DFT results

## Cl-for-Si substitution at the CSL interface of B20 CoSi(001) and TiN(111) (Ti-terminated), most stable site, solute coverage 1 atom per 1.15 nm², 6:15 coincidence cell, 0° rotation, TiN strained 1.5% and -2.4%
r²SCAN results
remark: an idealized interface, with no sites tried inside the TiN; may not be fully relaxed; the host has moments that may be an artifact; the interface was relaxed in a higher electronic state
d_min(Cl-Co) at the Cl solute: 2.17 Å
d_min(Cl-Ti) at the Cl solute: 2.32 Å
d_min(Cl-Si) at the Cl solute: 2.67 Å
Q_Bader(Cl solute): -0.80 e
m_Hirshfeld of the Cl solute: 0.02 μ_B
Cl solute Voronoi volume: 13.9 Å^3